- La2Ni2O5 in C2/c: DFT (r2SCAN) theoretical density 6.96 g cm⁻³, energy relative to the most stable decomposition products 31 meV atom⁻¹, crystal binding energy relative to isolated atoms 6.01 eV per atom
- elpasolite K2NaInF6: DFT (PBE) theoretical density 3.30 g cm⁻³, energy relative to the most stable decomposition products -13 meV atom⁻¹, crystal binding energy relative to isolated atoms 3.93 eV per atom
- K2AgCuCl6 in P21/c, No. 14: r²SCAN+rVV10 theoretical density 3.24 g cm⁻³, energy relative to the most stable decomposition products 3 meV atom⁻¹, crystal binding energy relative to isolated atoms 3.07 eV per atom, DOS at the Fermi level 0.15 per eV per atom
- Tl2O in R-3m, No. 166: r²SCAN+rVV10 theoretical density 10.36 g cm⁻³, energy relative to the most stable decomposition products -82 meV atom⁻¹, crystal binding energy relative to isolated atoms 3.20 eV per atom; vs measured: density 10.36 g/cm³ (rhombohedral), cohesive energy 2.69 eV per atom (heats of formation)
- VHPO4 in Cmc21, No. 36: r²SCAN+U theoretical density 3.45 g cm⁻³
- Ba3NiO4 in P4/mbm, No. 127: r²SCAN+U theoretical density 6.16 g cm⁻³, energy relative to the most stable decomposition products 194 meV atom⁻¹
- Sc2W5Be4C9 in R-3m, No. 166: DFT (r2SCAN) theoretical density 9.98 g cm⁻³, energy relative to the most stable decomposition products 132 meV atom⁻¹, crystal binding energy relative to isolated atoms 6.77 eV per atom, DOS at the Fermi level 0.18 per eV per atom
- Cs3Mg2F7 in I4/mmm, No. 139: DFT (r2SCAN) theoretical density 4.76 g cm⁻³, energy relative to the most stable decomposition products 27 meV atom⁻¹, crystal binding energy relative to isolated atoms 4.36 eV per atom
- InSbO4 in I41md, No. 109: DFT (r2SCAN) theoretical density 6.78 g cm⁻³, energy relative to the most stable decomposition products 39 meV atom⁻¹, crystal binding energy relative to isolated atoms 4.40 eV per atom; vs measured: InSbO4 (monoclinic): density 6.89 g/cm³
- Rb2CoMnO4 in I-4, No. 82: DFT (r2SCAN) theoretical density 4.53 g cm⁻³, crystal binding energy relative to isolated atoms 4.28 eV per atom, DOS at the Fermi level 0.28 per eV per atom
- K5CoO2S in P4/mmm: r²SCAN+rVV10 theoretical density 2.27 g cm⁻³, energy relative to the most stable decomposition products -5 meV atom⁻¹, crystal binding energy relative to isolated atoms 3.29 eV per atom
- Sc4NiSi5 in Pmmn, No. 59: DFT (r2SCAN) theoretical density 3.76 g cm⁻³, energy relative to the most stable decomposition products 7 meV atom⁻¹, crystal binding energy relative to isolated atoms 5.23 eV per atom, DOS at the Fermi level 0.40 per eV per atom